Computed values

HfTa2N in P4/nmm, dilute Sr solute by r2SCAN => Sr solution enthalpy 2.09 eV, heat of solution of strontium at its solubility limit 2.09 eV, Sr impurity relaxation volume Ω_rel 9.1 Å^3
Zr3C in R-3m, dilute Sr solute by r2SCAN => Sr solution enthalpy 1.48 eV, heat of solution of strontium at its solubility limit 1.48 eV, Sr impurity relaxation volume Ω_rel 12.0 Å^3
Hf2Nb2Rh in #139, dilute Sr impurity by r2SCAN => Sr solution enthalpy 2.92 eV, heat of solution of strontium at its solubility limit 2.92 eV, Sr impurity relaxation volume Ω_rel 11.1 Å^3
Ti8C2N in #12, dilute Sr impurity by r2SCAN => Sr solution enthalpy 4.22 eV, heat of solution of strontium at its solubility limit 4.22 eV, Sr impurity relaxation volume Ω_rel 11.9 Å^3
AlB2-type NbB2 in #191, dilute Sr impurity by r2SCAN => Sr solution enthalpy 2.31 eV, heat of solution of strontium at its solubility limit 3.36 eV, Sr impurity relaxation volume Ω_rel 9.5 Å^3
Ta4Nb2C5 in #12, dilute Sr impurity by r2SCAN => Sr solution enthalpy 2.92 eV, heat of solution of strontium at its solubility limit 2.92 eV, Sr impurity relaxation volume Ω_rel 9.8 Å^3